DFT results

1. monoclinic K3ScCr2S6 [C2/m, no. 12]: r2SCAN N_v at 300 K 3e+20 cm^-3, energy separation to the next valence band of the same spin 0.00 eV, energy distance to the opposite-spin VBM 0.12 eV
2. CrNbMoO6 [C2/c]: r2SCAN+U N_v at 300 K 8.2e+19 cm^-3, energy separation to the next valence band of the same spin 0.08 eV, energy distance to the opposite-spin VBM 1.70 eV